We ran DFT-r2SCAN on the GaInSrZn2 (100) surface [Imm2] (slab thickness = 8.7 Å) and found that its density of states within about 0.2 eV of the Fermi level is 0.407 states/eV per atom. We ran DFT-PBEsol on La4In2O [I4/mmm] and found that its volume is 29 Å³ per atom. We ran DFT-r2SCAN on Bi on the Ir site (12-fold site) in Ir3Si [I4/mcm] (substituted fraction x = 1/24) and found that its density of states within about 0.4 eV of the Fermi level is 0.478 states/eV per atom. When the OPb2Ti6 (10-10) surface [P-3m1] (slab thickness = 5.1 Å) is calculated with DFT-PBEsol, the work function is 4.0 eV. When GeTe2Y3 [P-3m1] is calculated with vdW-DF3-opt2, the density of states within about 0.4 eV of the Fermi level is 0.343 states/eV per atom. When the As3Ga4InP2 (100) surface [I-4m2] (slab thickness = 4.0 Å) is calculated with DFT-PBEsol, the surface energy is 0.6 J/m². We ran DFT-PBEsol on AlIn3La4O4 [I4mm] and found that its formation energy is -2.1 eV per atom. We ran PET-OMAD-S (machine-learned potential) on the Al2Au4CuMg (10-10) surface [R-3m] (slab thickness = 3.9 Å) and found that its surface energy is 1.1 J/m². When Sc substituting for Sb (site 1 of 3) in hexagonal Sb2Te [P-3m1] (1 in 24) is calculated with SCAN+rVV10 (remark: doubtful), the density of states within about 0.4 eV of the Fermi level is 0.291 states/eV per atom. We ran r²SCAN+SOC on InLa2Pd4Si3 [P-4m2] and found that its density of states within about 0.4 eV of the Fermi level is 0.530 states/eV per atom. We ran DFT-r2SCAN on the Hf5MoRu4 (110) surface [P4/mmm] (slab thickness = 6.8 Å) and found that its theoretical band gap is 0.0 eV. We ran DFT-HSE06 on a neutral Sb antisite on the Mg site in Cu2MgS4Sb [I-42m] (calculated in a cell of 32 atoms) and found that its density of states within about 0.4 eV of the Fermi level is 0.253 states/eV per atom. We ran DFT-r2SCAN on Se3YZr [P21/m] and found that its formation energy is -1.8 eV per atom. When CdInSbSe [R3m] is calculated with DFT-PBEsol, the volume is 32 Å³ per atom. When FeScSi2Zr [C2/m] is calculated with DFT-HSE06, the volume is 16 Å³ per atom. When the (10-10) surface of Zr3RhGa5 [P-62m] (17.2 Å film) is calculated with PET-OMat-S (machine-learned potential), the surface energy is 1.4 J/m². We ran optB88-vdW on HfIr2Sc [P4/mmm] and found that its density of states within about 0.2 eV of the Fermi level is 0.494 states/eV per atom and its mean Fermi velocity is 4.945 10⁵ m/s. When Si2VZr2 [P4/mbm] is calculated with DFT-r2SCAN, the volume is 17 Å³ per atom. We ran DFT-PBEsol on C3HfNbV [P3m1] and found that its density of states within about 0.2 eV of the Fermi level is 0.303 states/eV per atom, its shear modulus (Hill average) is 210.9 GPa, its Young's modulus (Hill average) is 510.1 GPa, its elastic constant C11 is 559.2 GPa, its elastic constant C12 is 151.1 GPa and its elastic constant C13 is 165.9 GPa. When OPb2V6 [P-3m1] is calculated with DFT-r2SCAN, the theoretical band gap is 0.0 eV. We ran DFT-HSE06 on the (101) surface of Zr3Au2In [P4/mmm] (12.0 Å film) (remark: doubtful: it includes the strain energy of another functional's geometry) and found that its surface energy is 1.7 J/m². We ran r²SCAN+D3(BJ) on Re2SSe2Te [P-1] and found that its mean electron effective mass is 1.40 electron masses. When GaIn2N3 [P31m] is calculated with SCAN0, the theoretical widest gap near the Fermi level is 2.035 eV and the theoretical gap between filled and empty levels is 2.035 eV. When the AuBaScTe3 (110) surface [Cmcm] (slab thickness = 4.2 Å) is calculated with HSEsol (remark: doubtful: the cells may differ in a second way, such as a distortion that only some of them made, so their differences needn't come from the stated change), the electron affinity is 3.6 eV.